the gas-phase dissociation TiClBr3⁻ → TiClBr2⁻ + Br; ωB97M-V//ωB97X-D3(BJ) (remark: not checked against measurements; unsure, as CCSD(T) disagrees); dissociation energy at 0 K: 3.72 eV
B20 CoSi(001) / one sheet of graphene / B20 CoSi(001) junction, from the bottom layer upward, supercells of 4:15:4 surface cells, maximum applied strain 1.5%, layer-to-layer rotations of 7° then 7° in the close-packed rows, zigzag rows for the sheet; r²SCAN + Landauer transport (remark: this method missed its lab check on sharp joins of pure metals; an idealized interface; sensitive to the cell, as the crystal has few channels; its magnetic state is unsure; a lower structure may exist); specific resistance of one spin channel alone (spin up): 1420 fΩ m²; specific resistance of one spin channel alone (spin down): 1710 fΩ m²